| formula | space group | system | theory | calculated smallest direct gap [eV] | lab value |
|---|---|---|---|---|---|
| CdZnS2 | P3m1 | - | HSE03 | 2.375 | - |
| CdI2-type MgBr₂ | - | - | LDA (VWN) | 4.031 | band gap 8.2 eV |
| monoclinic Ge₂SiC₃ | Cm | - | HSE06 | 2.248 | - |
| monoclinic ordered In₀.₅Ga₀.₅Se | C2/m | 2D sheet, 2 layers | HSE06@PBE | 1.720 | - |
| monoclinic ordered SnSe₁.₂₅S₀.₇₅ | Cm | 2D sheet, 2 layers | r2SCAN+D3(BJ)-ATM | 1.197 | - |
| zincblende CuCl | F4̄3m | - | HSEsol | 2.221 | band gap 3.35 eV |
| rhombohedral BiSnSbTe₄ | R3m | 2D sheet, 1 layer | PBE0 | 1.620 | - |
| (1 1 1) cubic BaCl₂ surface | - | 12.8 Å film | PBE | 5.467 | - |